DFT results

hexagonal Ca2H3NO6 in P-62m / PBEsol (remark: doubtful: the cell is unstable against strain in DFT) / bulk modulus: 68 GPa
orthorhombic FeCoNi2 in Pmmm / MEAM (force field) (remark: not the ground state) / shear modulus (Hill average): 87.24 GPa / Young's modulus (Hill average): 227.7 GPa / highest zone-centre vibration of the computed cell: 292.1 cm⁻¹